When GaS2 (P-1, #2) is calculated with BEEF-vdW, the shear modulus (Hill average) is 10.46 GPa, the Young's modulus (Hill average) is 25.98 GPa and the Poisson's ratio (Hill average) is 0.242.
We ran MACE-MPA-0 (machine-learned potential) on ZrTiMn2Co2 (Pc, #7) and found that its shear modulus (Hill average) is 50.95 GPa, its Young's modulus (Hill average) is 134.9 GPa, its highest zone-centre vibration of the computed cell is 314.3 cm⁻¹, its energy relative to the P-4m2 order is -13.15 meV/atom, its Poisson's ratio (Hill average) is 0.324 and its longitudinal speed of sound in a polycrystal is 5.078 km/s.
We ran MACE-MPA-0 (machine-learned potential) on ScW5 (C2/m, #12) and found that its shear modulus (Hill average) is 105.3 GPa, its Young's modulus (Hill average) is 279.7 GPa, its Poisson's ratio (Hill average) is 0.329, its longitudinal speed of sound in a polycrystal is 5.072 km/s, its transverse speed of sound in a polycrystal is 2.563 km/s and its elastic Debye temperature is 335.0 K.
We ran MACE-MPA-0 (machine-learned potential) on Y4SnTe4 (C2/m) and found that its shear modulus (Hill average) is 24.17 GPa, its Young's modulus (Hill average) is 58.76 GPa, its Poisson's ratio (Hill average) is 0.215, its longitudinal speed of sound in a polycrystal is 3.490 km/s, its transverse speed of sound in a polycrystal is 2.102 km/s and its elastic Debye temperature is 215.3 K.
When SrRh2SiGe (I4mm, #107) is calculated with PET-MAD-S 1.6 (machine-learned potential), the shear modulus (Hill average) is 62.96 GPa, the Young's modulus (Hill average) is 150.4 GPa, the energy relative to the Cm structure is -2.47 meV/atom, the Poisson's ratio (Hill average) is 0.194, the longitudinal speed of sound in a polycrystal is 4.864 km/s and the transverse speed of sound in a polycrystal is 2.996 km/s.
We ran PET-MAD-S 1.6 (machine-learned potential) on CsTaBr3 (P63/mmc, #194) and found that its shear modulus (Hill average) is 11.31 GPa, its Young's modulus (Hill average) is 28.74 GPa, its elastic constant C11 is 22.35 GPa, its elastic constant C12 is 11.74 GPa, its elastic constant C13 is 19.11 GPa and its elastic constant C33 is 77.69 GPa.
When Zr4GaCdC2 (P-6m2, #187) is calculated with SevenNet-l3i5 (machine-learned potential), the shear modulus (Hill average) is 49.74 GPa, the Young's modulus (Hill average) is 128.5 GPa, the elastic constant C11 is 175.0 GPa, the elastic constant C12 is 72.11 GPa, the elastic constant C13 is 66.52 GPa and the elastic constant C33 is 165.0 GPa.
We ran PET-OMat-S (machine-learned potential) on BeNi2Si (P4/mmm, #123) and found that its shear modulus (Hill average) is 54.02 GPa, its Young's modulus (Hill average) is 147.8 GPa, its elastic constant C11 is 197.7 GPa, its elastic constant C12 is 173.9 GPa, its elastic constant C13 is 177.5 GPa and its elastic constant C33 is 237.6 GPa.
We ran PET-OMAD-S (machine-learned potential) on Ca3Cd4In2 (C2/m) and found that its shear modulus (Hill average) is 26.82 GPa, its Young's modulus (Hill average) is 66.63 GPa, its Poisson's ratio (Hill average) is 0.242, its longitudinal speed of sound in a polycrystal is 3.656 km/s, its transverse speed of sound in a polycrystal is 2.132 km/s and its elastic Debye temperature is 240.8 K.
We ran r2SCAN meta-GGA on LuNi2TaO6 (R3, #146) and found that its shear modulus (Hill average) is 74.83 GPa, its Young's modulus (Hill average) is 197.1 GPa, its elastic constant C11 is 284.4 GPa, its elastic constant C12 is 141.3 GPa and its elastic constant C13 is 129.0 GPa.
When K3BBi2 (C2/c, #15) is calculated with PET-MAD-S 1.6 (machine-learned potential), the shear modulus (Hill average) is 6.59 GPa, the Young's modulus (Hill average) is 16.94 GPa, the Poisson's ratio (Hill average) is 0.284, the longitudinal speed of sound in a polycrystal is 2.372 km/s, the transverse speed of sound in a polycrystal is 1.302 km/s and the elastic Debye temperature is 127.6 K.
We ran MACE-MPA-0 (machine-learned potential) on ScPt2Si2 (I4/mmm, #139) and found that its shear modulus (Hill average) is 23.77 GPa, its Young's modulus (Hill average) is 67.92 GPa, its elastic constant C11 is 178.4 GPa, its elastic constant C12 is 122.5 GPa, its elastic constant C13 is 154.8 GPa and its elastic constant C33 is 284.1 GPa.
We ran MACE-MPA-0 (machine-learned potential) on ZnFe2CrO6 (R3, #146) and found that its shear modulus (Hill average) is 51.66 GPa, its Young's modulus (Hill average) is 137.8 GPa, its elastic constant C11 is 229.5 GPa, its elastic constant C12 is 110.4 GPa, its elastic constant C13 is 84.36 GPa and its elastic constant C33 is 227.4 GPa.
When ScTaMoIr (F-43m, #216) (at the lattice parameters of TiTaMoIr) is calculated with PET-OMat-S (machine-learned potential), the shear modulus (Hill average) is 97.49 GPa, the Young's modulus (Hill average) is 257.6 GPa, the elastic constant C11 is 395.8 GPa, the elastic constant C12 is 162.1 GPa, the elastic constant C44 is 86.37 GPa and the Poisson's ratio (Hill average) is 0.321.
When In2Ga3P4As (R3m) is calculated with PET-OMAD-S (machine-learned potential), the shear modulus (Hill average) is 34.70 GPa, the Young's modulus (Hill average) is 89.08 GPa, the elastic constant C11 is 118.6 GPa, the elastic constant C12 is 44.15 GPa, the elastic constant C13 is 38.22 GPa and the elastic constant C33 is 139.7 GPa.
When SrLiSeF (P4/nmm, #129) is calculated with DFT-LDA, the shear modulus (Hill average) is 35.07 GPa, the Young's modulus (Hill average) is 86.77 GPa, the elastic constant C11 is 116.4 GPa, the elastic constant C12 is 22.45 GPa and the elastic constant C13 is 37.96 GPa.